DFT results

A (010)-oriented surface of Ag₂CdGeTe₃Se [No. 8] (CdGeTeSe termination above AgTe, from the bulk band edges) was studied in r2SCAN+rVV10, where its electron affinity equals 5.00 eV. Within DFT (r2SCAN), the (010) surface of Pt3Cd [Cmmm] (ending in half a plane of Pt over PtCd) is found to have a surface energy of 1.81 J/m2. A Ge-on-Zn antisite defect (Ge_Zn) in LiNbO3-type zinc metagermanate (in the growth that favours it most) was studied in r2SCAN with HSE06 band edges (remark: further charges may be stable), where its formation energy with Fermi level in mid gap equals -1.53 eV. The (110) surface of Cs3CoBr5 [I4/mcm] (ending in half a plane of Cs2Br2 over Cs) was studied in r2SCAN+U+rVV10, where its outer atoms move out from slab middle (Cs) equals -0.30 Å and its outer atoms move out from slab middle (Br) equals 0.12 Å. O vacancy in La2ZnTiO6 [P21/c] (site 4e at 0.34 0.22 0.04, in the growth that favours it most) was studied in r2SCAN with HSE06 band edges, where its formation energy with Fermi level in mid gap equals 0.74 eV. Interstitial O in Cu2MgO4 [I41/a] was studied in hybrid DFT (HSE06), where its transition level above valence band (+2/+1) equals 0.07 eV, its transition level below conduction band (+2/+1) equals 2.05 eV, its transition level above valence band (+1/0) equals 0.75 eV and its transition level below conduction band (+1/0) equals 1.37 eV. A Pb atom occupying a Bi lattice site (Pb_Bi) in kawazulite (Bi₂Te₂Se) (in the growth that favours it most) was studied in r2SCAN+rVV10 with HSE06 band edges, where its formation energy with Fermi level in mid gap equals 0.20 eV. The (111) surface of Ca3MgTe4 [P4/mmm] (ending in CaTe over CaTe and MgTe and, on the other side, ending in CaTe over MgTe) was studied in r2SCAN+rVV10, where its mean surface energy equals 0.52 J/m² and its mean tensile surface stress averaged over directions equals 0.4 N/m.